Simulation summary

## HfZrO4 (Pc), vacancy of O, on the O site with 2 Hf + 1 Zr neighbours at a mean 2.11 Å, net spin 0 μB at charge +2 and 1 μB at charge +1
HISS results
remark: such values missed their lab check
emission FWHM at 0 K for electron capture in charge state +2: 0.51 eV

## the aqueous half-reaction [Pd(OH)5(H2O)]⁻ + 2 H⁺ + 2 e⁻ ⇌ [Pd(OH)3(H2O)]⁻ + 2 H2O
r2SCAN-D4/SMD//B3LYP-D4 with 12 explicit outer waters results
remark: the method's mean absolute error on like measurements is 0.30 V
standard reduction potential on the SHE scale: 1.00 V

## zinc-blende GaAs, Na at an interstitial site (Naᵢ), chemical potentials referenced to the elemental phases
r2SCAN with HSE06 band edges results
remark: a lower state may be missing; not checked against measurements
formation energy with the Fermi level at midgap: 0.62 eV
energetically most favorable charge state, Fermi level halfway between VBM and CBM: 1 e

## a-InGaZnO (In:Ga:Zn = 3:2:1), In atom (neighbours O at 2.13, 2.16, 2.16 and 2.26 Å; H at 2.32 Å; nearest metal In at 3.20 Å; 2.0 Å from the defect) at an O vacancy holding one H (charge 0; as H on metal; the missing O was bonded to 3 In; nearest metals In at 2.0 Å, In at 2.3 Å, In at 2.5 Å, In at 3.0 Å and In at 3.5 Å)
HSE06 on r2SCAN geometries results
remark: a learned potential made the glass; it may ionize in a larger cell; this form is never the stable one in HSE06
s-like net spin within the atom's PAW radius: 0.060 electrons
l = 1 projected spin population in the atom's PAW augmentation sphere: 0.030 electrons
d component of the site-projected spin magnetisation (PAW sphere): 0.005 electrons

## β-Si₃N₄, Si antisite on the N site (Si_N), charge 0, spin 1/2, on the N site with 3 Si at a mean 1.73 Å, about C3h symmetry, nucleus: N with 3 Si at 1.76 Å, 2.83 Å from the atom with the most spin, mean of 2 alike
hybrid DFT (HSE06) results
remark: this charge is never the stable one
local p-channel spin population (PAW-sphere projection): 0.056 electrons

## MoRhP (Pnma), r²SCAN geometry, b < a < c setting
r2SCAN + SOC + Boltzmann transport with a constant mean free path results
remark: the same calculation in r2SCAN missed its lab check; the mean Hall coefficient's sign depends on the scattering that is assumed; so anisotropic that a polycrystal's value can lie far from the mean
ordinary RH at 295 K (H ∥ a, low-field limit, negative if electron-like): 7.31 ×10⁻¹⁰ m³/C
295 K ordinary Hall coeff. (low field, B along b, − for electrons, + for holes): -17.6 ×10⁻¹⁰ m³/C
low-field ordinary Hall coefficient RH at 295 K for B ∥ c: -5.38 ×10⁻¹⁰ m³/C
directionally averaged low-field Hall coefficient R0 at T = 295 K: -5.22 ×10⁻¹⁰ m³/C

## the aqueous cleavage of the Si-H bond of SiH(SiH3)2-H (a cluster model of silicon) by NH2O⁻, 3 further explicit waters, etchant at 1 mol/L, associative path
LC-ωPBE-D3(BJ)/SMD//B3LYP-D4 results
remark: this method missed its lab check
Gibbs free energy of the reactant complex relative to the separated reactants at 25 °C: 26.7 kJ mol⁻¹
Gibbs free energy change at 25 °C from the separated reactants to transition state 1 (Si-O bond-forming step): 28.7 kJ mol⁻¹
Gibbs energy of the addition intermediate at 25 °C measured from the isolated reactants: 15.8 kJ mol⁻¹
relative Gibbs energy of TS2 (Si-H cleavage and H transfer, 25 °C, separated reactants = 0): 75.0 kJ mol⁻¹
Gibbs free energy change from the separated reactants to the product complex at 25 °C: -37.4 kJ mol⁻¹

## wurtzite InN (P6₃mc), P on the In site (P_In), 1E20 defects/cc, defect charge +2, free-carrier scattering off
PBEsol (partly with r2SCAN force constants) + T-matrix and Boltzmann transport results
remark: the same calculation in r2SCAN missed its lab check on dopants that give free carriers; the host's gap nearly or wholly closes in this functional
mean phonon-defect scattering rate at 0.5 THz (mass perturbation only): 0.011 ns⁻¹
mean phonon-defect scattering rate at 1 THz (mass perturbation only): 0.17 ns⁻¹
mean phonon-defect scattering rate at 1.5 THz (mass perturbation only): 0.79 ns⁻¹
mean phonon-defect scattering rate at 2 THz (mass perturbation only): 2.4 ns⁻¹
mean phonon-defect scattering rate at 3 THz (mass perturbation only): 20 ns⁻¹
mean phonon-defect scattering rate at 4 THz (mass perturbation only): 49 ns⁻¹

## gaseous TaF4(OSiMe3), name: tetrafluoro(trimethylsiloxo)tantalum
binary-encounter-Bethe (BEB) theory on Hartree-Fock orbitals with an ωB97M-V threshold results
remark: not checked against measurements; Hartree-Fock's electronic state may differ from DFT's
total ionization cross section at an incident electron energy of 100 eV: 18.6 Å²
total ionization cross section at an incident electron energy of 200 eV: 15.9 Å²
total ionization cross section at an incident electron energy of 500 eV: 9.98 Å²
total ionization cross section at an incident electron energy of 1000 eV: 6.22 Å²

## initially bare m-HfO₂(1̄11) at an oxygen replacement density of 1.5 nm⁻², with 2 F taking the place of each O, simulation cell with a 1.31 nm² cross-section parallel to the surface
rev-vdW-DF2//r2SCAN+rVV10 results
surface-modification-induced change in vacuum level relative to the electrostatic potential at the slab center: 0.11 eV

## gas-phase dissociative ionization e⁻ + SnCl3(OSiMe3) → SnCl2(OSiMe3)⁺ (rearranged) + Cl + 2 e⁻
PBE0-D3(BJ)//ωB97X-D3(BJ) results
remark: not checked against measurements
thermodynamic threshold (T = 0 K): 10.33 eV

## the reaction CH3CH(CH3)NCCH2* → CH3C(CH3)NCCH2* + H* on Ni/Si-terminated NiSi(111)
harmonic transition-state theory on RPBE//rev-vdW-DF2 results
log10 of the forward rate constant in s⁻¹ at 200 °C: 3.4
log10 of the forward rate constant in s⁻¹ at 300 °C: 5.1
log10 of the forward rate constant in s⁻¹ at 400 °C: 6.4
300 °C reverse rate constant per site at unit coverages, log10(k/s⁻¹): 7.4
log10 of the fraction of gas-phase collisions with the surface that lead to reaction at 300 °C: -3.8